r2SCAN+rVV10 with HSE06 band edges predicts that Fm-3m AgCl(100) on Fm-3m AgBr(100), fit 2 has a valence-band offset (film minus the substrate) of -0.108 eV and a conduction-band offset (film minus the substrate) of 0.307 eV.
r2SCAN+rVV10 with HSE06 band edges gives P42/mnm MgF2(110) on F-43m GaN(110) a valence-band offset (film minus the substrate) of -4.13 eV and a conduction-band offset (film minus the substrate) of 2.50 eV.
r2SCAN+rVV10 with HSE06 band edges gives cubic indium oxide (110) with a monoclinic hafnium trisulfide (001) overlayer a valence-band offset (film minus the substrate) of -0.223 eV and a conduction-band offset (film minus the substrate) of -0.888 eV.
r2SCAN+rVV10 with HSE06 band edges predicts that tetragonal tin dioxide (100) with a trigonal magnesium chloride (0001) overlayer has a valence-band offset (film minus the substrate) of 0.0309 eV and a conduction-band offset (film minus the substrate) of 4.18 eV.
r2SCAN+rVV10 with HSE06 band edges gives Fm-3m Ar(100) on Fm-3m HoN(100) (remark: 4f levels left out) a valence-band offset (film minus the substrate) of -7.68 eV and a conduction-band offset (film minus the substrate) of 1.91 eV.
r2SCAN+rVV10 with HSE06 band edges predicts that Fm-3m NaBr(100) on Fm-3m LaP(100) has a valence-band offset (film minus the substrate) of -3.26 eV and a conduction-band offset (film minus the substrate) of 2.00 eV.
r2SCAN+rVV10 with HSE06 band edges predicts that Fm-3m PbS(100) on Fm-3m HfO2(111) has a valence-band offset (film minus the substrate) of 2.60 eV and a conduction-band offset (film minus the substrate) of -2.39 eV.
r2SCAN+rVV10 with HSE06 band edges gives tetragonal thorium oxytelluride (001) with a cubic indium arsenide (110) overlayer a valence-band offset (film minus the substrate) of 0.412 eV and a conduction-band offset (film minus the substrate) of 0.161 eV.
r2SCAN+rVV10 with HSE06 band edges gives tetragonal praseodymium oxychloride (001) with a tetragonal lanthanum oxybromide (001) overlayer (remark: 4f levels left out) a valence-band offset (film minus the substrate) of 0.358 eV and a conduction-band offset (film minus the substrate) of -0.509 eV.
r2SCAN+rVV10 with HSE06 band edges predicts that Fm-3m KF(100) on I-42d MgSiAs2(001) has a valence-band offset (film minus the substrate) of -2.49 eV and a conduction-band offset (film minus the substrate) of 4.15 eV.
r2SCAN+rVV10 with HSE06 band edges gives cubic potassium chloride (100) with a B1 lithium fluoride (100) overlayer a valence-band offset (film minus the substrate) of -1.88 eV and a conduction-band offset (film minus the substrate) of 3.38 eV.
r2SCAN+rVV10 with HSE06 band edges gives C2/c Y2GeO5(10-1) on P21/c HfO2(11-1) a valence-band offset (film minus the substrate) of -0.742 eV and a conduction-band offset (film minus the substrate) of -0.545 eV.
r2SCAN+rVV10 with HSE06 band edges predicts that chalcopyrite copper indium telluride (001) with a cubic lithium iodide (100) overlayer, fit 4 has a valence-band offset (film minus the substrate) of -0.651 eV and a conduction-band offset (film minus the substrate) of 3.48 eV.
r2SCAN+rVV10 with HSE06 band edges predicts that rhombohedral molybdenum disulfide (0001) with a rhombohedral CuRhO2 (10-11) overlayer has a valence-band offset (film minus the substrate) of -0.409 eV and a conduction-band offset (film minus the substrate) of 0.471 eV.
r2SCAN+rVV10 with HSE06 band edges predicts that tetragonal barium tritelluride (001) with a cubic silver bromide (100) overlayer has a valence-band offset (film minus the substrate) of 0.310 eV and a conduction-band offset (film minus the substrate) of 0.872 eV.
r2SCAN+rVV10 with HSE06 band edges gives trigonal SrGeTeO6 (11-20) with a trigonal strontium metaantimonate (11-20) overlayer a valence-band offset (film minus the substrate) of 0.102 eV and a conduction-band offset (film minus the substrate) of -0.290 eV.
r2SCAN+rVV10 with HSE06 band edges gives orthorhombic lead bromide (001) with a cubic lithium telluride (111) overlayer a valence-band offset (film minus the substrate) of 1.88 eV and a conduction-band offset (film minus the substrate) of 1.28 eV.
r2SCAN+rVV10 with HSE06 band edges gives tetragonal copper cadmium tin sulfide (001) with a cubic zinc sulfide (110) overlayer a valence-band offset (film minus the substrate) of -1.62 eV and a conduction-band offset (film minus the substrate) of 0.715 eV.
r2SCAN+rVV10 with HSE06 band edges predicts that antifluorite potassium telluride (110) with a cubic sodium chloride (100) overlayer has a valence-band offset (film minus the substrate) of -3.13 eV and a conduction-band offset (film minus the substrate) of 0.775 eV.
r2SCAN+rVV10 with HSE06 band edges gives orthorhombic Ca3SiO (110) with a cubic calcium fluoride (111) overlayer, fit 3 a valence-band offset (film minus the substrate) of -7.81 eV and a conduction-band offset (film minus the substrate) of 1.13 eV.
r2SCAN+rVV10 with HSE06 band edges predicts that orthorhombic strontium carbonate (001) with a titanium dioxide (101) [I4_1/amd] overlayer has a valence-band offset (film minus the substrate) of -0.757 eV and a conduction-band offset (film minus the substrate) of -3.57 eV.
r2SCAN+rVV10 with HSE06 band edges gives defect chalcopyrite zinc aluminum selenide (100) with an orthorhombic antimony trisulfide (100) overlayer a valence-band offset (film minus the substrate) of 0.601 eV and a conduction-band offset (film minus the substrate) of -0.843 eV.
r2SCAN+rVV10 with HSE06 band edges gives P63mc PbI2(0001) [4H polytype] on F-43m CdTe(111)A, fit 2 a valence-band offset (film minus the substrate) of -1.81 eV and a conduction-band offset (film minus the substrate) of -0.905 eV.
r2SCAN+rVV10 with HSE06 band edges gives orthorhombic zinc orthostannate (010) [spinel (110)] with a cubic indium arsenide (110) overlayer a valence-band offset (film minus the substrate) of 2.00 eV and a conduction-band offset (film minus the substrate) of -0.526 eV.
r2SCAN+rVV10 with HSE06 band edges gives orthorhombic YCuS2 (100) with a cubic sodium fluoride (100) overlayer a valence-band offset (film minus the substrate) of -4.39 eV and a conduction-band offset (film minus the substrate) of 1.80 eV.
r2SCAN+rVV10 with HSE06 band edges gives mullite-type Bi2Al4O9 (010) with a cubic magnesium aluminate (110) overlayer, fit 2 a valence-band offset (film minus the substrate) of -0.888 eV and a conduction-band offset (film minus the substrate) of 2.52 eV.
r2SCAN+rVV10 with HSE06 band edges predicts that chalcopyrite CaGeN2 (001) with a tetragonal strontium tungstate (001) overlayer has a valence-band offset (film minus the substrate) of -3.07 eV and a conduction-band offset (film minus the substrate) of -1.13 eV.
r2SCAN+rVV10 with HSE06 band edges gives rhombohedral RbLuS2 (0001) with a trigonal magnesium bromide (0001) overlayer a valence-band offset (film minus the substrate) of -5.29 eV and a conduction-band offset (film minus the substrate) of -3.07 eV.
r2SCAN+rVV10 with HSE06 band edges predicts that trigonal calcium magnesium nitride (0001) with a cubic cadmium telluride (111)B overlayer has a valence-band offset (film minus the substrate) of -0.652 eV and a conduction-band offset (film minus the substrate) of -2.67 eV.
r2SCAN+rVV10 with HSE06 band edges gives R-3m KTbS2(10-14) on I-42d SiO2(100) (remark: 4f levels left out) a valence-band offset (film minus the substrate) of 2.69 eV and a conduction-band offset (film minus the substrate) of -2.00 eV.
r2SCAN+rVV10 with HSE06 band edges predicts that Pnma CaZrO3(010) on Pm-3m CsPbCl3(100) has a valence-band offset (film minus the substrate) of -2.61 eV and a conduction-band offset (film minus the substrate) of 1.47 eV.
r2SCAN+rVV10 with HSE06 band edges predicts that NaCl-type sodium hydride (100) with a tetragonal lithium hydroxide (001) overlayer has a valence-band offset (film minus the substrate) of -1.86 eV and a conduction-band offset (film minus the substrate) of -0.564 eV.